Simulation summary

| crystal | symmetry | system | method | remark | result |
|---|---|---|---|---|---|
| monoclinic ordered TiPdSi$_{0.5}$Ge$_{0.5}$ | P2$_{1}$/m, #11 | m/n superlattice, m = 2, n = 2 | PET-OMat-S (machine-learned potential) | - | bulk modulus 156 GPa |
| trigonal ordered AgAl$_{0.5}$Ga$_{0.5}$S$_{2}$ | P3m1, #156 | m/n superlattice, m = 1, n = 1 | RPA@r2SCAN | - | formation energy -0.8 eV per atom |
| MoPdCoNiGe2 | P4mm, tetragonal | 1 + 1 superlattice | r2SCAN meta-GGA | - | density 9.517 g/cm³; mean distance to the nearest neighbour 2.410 Å; lattice constant a 3.642 Å; lattice constant c 12.24 Å; mean distance from Ni to its 12 nearest neighbours 2.591 Å; mean distance from Co to its 12 nearest neighbours 2.563 Å |
| orthorhombic Rb$_{2}$CuP | Cmcm, #63 | - | PET-OMAD-S (machine-learned potential) | - | volume 28 Å³ per atom |
| La2Ir3NiP4 | P-4m2 | - | MS-PBEl | - | density of states within about 0.4 eV of the Fermi level 0.548 states/eV per atom |
| tetragonal ordered Ta$_{0.25}$Nb$_{0.75}$Co | I4mm, #107 | - | DFT (PBEsol) | - | density of states within about 0.4 eV of the Fermi level 1.163 states/eV per atom |
| orthorhombic ZrGe | Pnma, #62 | - | DFT (PBEsol) | - | formation energy -0.9 eV per atom |
| SrCaIr2O6 | Amm2 | 1 + 1 superlattice | vdW-DF-cx | doubtful: it includes the strain energy of another functional's geometry | formation energy -2.0 eV per atom |
| hexagonal ordered FrZn$_{0.5}$Cd$_{0.5}$As | P$\bar{6}$m2, #187 | m/n superlattice, m = 1, n = 1 | r2SCAN meta-GGA | - | bulk modulus 29 GPa |
| monoclinic Ti$_{2}$HfTaC$_{2}$N$_{2}$ | Cm, #8 | m/n superlattice, m = 1, n = 1 | optPBE-vdW | - | density of states within about 0.4 eV of the Fermi level 0.363 states/eV per atom |
| cubic ordered Fe$_{3}$Si$_{0.5}$Ge$_{0.5}$ | Pm$\bar{3}$, #200 | m/n superlattice, m = 1, n = 1 | PET-OMat-S (machine-learned potential) | - | elastic Debye temperature 473.4 K |
| BSe | - | nanosheet, 180°-twisted bilayer, Se-on-B stacking | HSE06+D3 | - | calculated band gap 3.2 eV |
| Zr2SnPt | C2/m | 2 + 2 superlattice | MACE-MPA-0 (machine-learned potential) | - | volume 21 Å³ per atom |
| tetragonal LaRhBC | P4/nmm, #129 | - | vdW-DF-cx | - | formation energy -0.4 eV per atom |
| rhombohedral Sr$_{2}$SbBr | R$\bar{3}$m, #166 | - | DFT (PBEsol) | - | volume 35 Å³ per atom |
| hexagonal MnMoIr$_{6}$ | P$\bar{6}$m2, #187 | m/n superlattice, m = 1, n = 1 | r2SCAN meta-GGA | - | formation energy -0.3 eV per atom |
| orthorhombic TaCoPtAl | Pmma, #51 | - | PBEsol+DMFT | - | largest lasting moment of a d shell in the paramagnet 0.267 μB; largest instantaneous moment of a d shell 1.487 μB; mass enhancement of the quasiparticles 1.250 |
| tetragonal Zr$_{2}$MnZn | P4/mmm, #123 | - | AM05 | - | density of states within about 0.4 eV of the Fermi level 0.779 states/eV per atom |
| orthorhombic IrCd$_{2}$Sn$_{2}$ | Aea2, #41 | m/n superlattice, m = 1, n = 1 | PET-OMat-S (machine-learned potential) | - | bulk modulus 62 GPa |
| orthorhombic W$_{2}$IrPt | Pmm2, #25 | m/n superlattice, m = 3, n = 3 | r2SCAN meta-GGA | - | volume 15 Å³ per atom |
| cubic TaTi | Pm$\bar{3}$m, #221 | m/n superlattice, m = 1, n = 1 | N12-SX | - | volume 18 Å³ per atom |
| orthorhombic LaWFe | Imma, #74 | - | DFT (PBEsol) | - | formation energy 0.3 eV per atom |
| IrGa | Pnma | - | DFT (PBEsol) | - | density of states within about 0.4 eV of the Fermi level 0.490 states/eV per atom |
| TiVMo2Se4Te4 | P3m1 | 1 + 1 superlattice | rev-vdW-DF2 | - | formation energy -0.5 eV per atom |